| compound | case | theory | remark | result |
|---|---|---|---|---|
| hydroxylated ZrO2 (monoclinic) (001), 7.5 bridging OH/nm^2 | reaction O-H* + AlMe2(OiPr) → O-AlMe(OiPr)* + CH4 (first ligand exchange), slab model with a 1.07 nm² lateral cell | r2SCAN+rVV10 | - | Bader charge of the reacting H atom at the transition state 0.39 e; Bader charge of the reacting Al atom at the transition state 2.49 e; Bader charge of the reacting C atom at the transition state -0.58 e |
| amorphous SiO2 with 4.1 OH per 100 Å² of surface | reaction O-H* + Hf(NO3)4 → O-Hf(NO3)3* + HNO3 at a full inhibitor layer of bis(dimethylamino)dimethylsilane (bound by SiMe2(NMe2)2 + H* → SiC4H12N* + C2H7N; 2.1 per nm²), less one molecule per cell,, 1.45 nm² of surface per supercell | r2SCAN+rVV10 | one patch of a glass that a learned potential made; the reference layer relaxed to a lower form; the slab has a lower form | Bader charge of the reacting H atom at the transition state 0.64 e; Bader charge of the reacting Hf atom at the transition state 2.73 e |
| amorphous TiO2 with 4.1 OH per 100 Å² of surface | reaction O-H* + Ru(tmm)(CO)3 → O-Ru(CO)3(tmm·H)* (Ru(tmm)(CO)3 = tricarbonyl(trimethylenemethane)ruthenium) at a full inhibitor layer of aniline (bound by aniline + OH* → C6H6N* + H2O; 2.7 per nm²), 1.46 nm² of surface per supercell | r2SCAN+rVV10 | an unconfirmed saddle; one patch of a glass that a learned potential made | Bader charge of the reacting H atom at the transition state 0.53 e; Bader charge of the reacting Ru atom at the transition state 1.03 e; Bader charge of the reacting C atom at the transition state -0.19 e |
| amorphous HfO2 with 6.7 OH per nm² | reaction C4H10O3P* + H* → BuPO3H2 at a full inhibitor layer of butylphosphonic acid (bound by BuPO3H2 + OH* → PC4H10O3* + H2O; 3.3 per nm²), 1.19 nm² cell | r2SCAN+rVV10 | an unconfirmed saddle; one patch of a glass that a learned potential made; other bonds change too | Bader charge of the reacting H atom at the transition state 0.67 e |
| amorphous MoO3 with 4.1 OH per nm² (a model of molybdenum's native oxide) | reaction O-H* + Mo(NtBu)2(NMe2)2 → O-Mo(NtBu)(NHtBu)(NMe2)2* (Mo(NtBu)2(NMe2)2 = bis(tert-butylimido)bis(dimethylamido)molybdenum), 1.46 nm² cell | r2SCAN+rVV10 | one patch of a glass that a learned potential made | Bader charge of the reacting H atom at the transition state 0.55 e; Bader charge of the reacting Mo atom at the transition state 2.34 e; Bader charge of the reacting N atom at the transition state -1.15 e |
| clean (10-10) facet of GaN | etch step *NH2 + *NH → *N + NH3(g) (NH3 forming from NH2 and a neighbouring NH; once the site has reacted with 3 HCl), simulation box with 0.99 nm² in-plane area | r2SCAN+rVV10 | charges from the smooth valence density | Bader charge of the reacting H atom at the transition state 0.46 e |
| β-Si3N4(0001) with 6.0 OH and 6.0 NH per nm² | reaction O-H* + RuO4 → O-RuO3(OH)*, 1.50 nm² cell | r2SCAN+rVV10 | the slab has a lower form | Bader charge of the reacting H atom at the transition state 0.64 e; Bader charge of the reacting Ru atom at the transition state 2.40 e |
| amorphous Al2O3 with 7.2 OH per nm² | reaction O-H* + HfCp(OMe)3 → O-Hf(C5H5)(OMe)2* + MeOH (HfCp(OMe)3 = (cyclopentadienyl)trimethoxohafnium), 1.11 nm² cell | r2SCAN+rVV10 | one patch of a glass that a learned potential made; the slab has a lower form | Bader charge of the reacting H atom at the transition state 0.63 e; Bader charge of the reacting Hf atom at the transition state 2.55 e |